First-principles data

DD-r2SCAN gives a defect pair of a N-on-O substitution and a Sr-on-Hf substitution in HfO₂ in Pca2₁, #29 (minimum-energy configuration at every charge state) (remark: not checked against measurements) a lowest eigenvalue of the elastic dipole tensor in charge state -1, with the Fermi level at the VBM (positive for lattice expansion) of 13.6 eV, an elastic dipole tensor, middle principal component, q = -1, E_F at VBM, positive if the defect expands the lattice of 21.4 eV and a P_max(q = -1, E_F = E_VBM), largest eigenvalue of the elastic dipole tensor (positive = expansion) of 24.6 eV.
PBEsol on HSE06 geometries gives C on O's site next to interstitial K in α-quartz SiO2 in P3221 (charge 0, spin 1/2, about C1 symmetry, nucleus: Si with 3 O at 1.61 to 1.62 Å and 1 C at 1.82 Å, 1.82 Å from the atom with the most spin) (remark: the isotropic part lacks core polarization) a ²⁹Si a_iso of 39.2 MHz and an anisotropic ²⁹Si hyperfine constant b (A∥ = a + 2b) of -1.07 MHz.